Simulation summary

| compound | space group | case | method | CBM depth below vacuum [eV] |
|---|---|---|---|---|
| BN | - | sheet | DFT (r2SCAN) | 0.8 |
| MgSiN2(11-20) surface | P3m1, no. 156 | slab thickness = 10.8 Å | HSE06@PBE | 2.5 |